Computed values

Q: What does the relaxation of a second structure type (r2SCAN) give for chalcopyrite SnMgAs$_2$ (space group I-42d)?
A: The calculated change in the Kohn–Sham gap on adopting the α-NaFeO$_2$ structure type is -0.98 eV and the V(α-NaFeO$_2$ type)/V(original phase) − 1 is -20.4 %.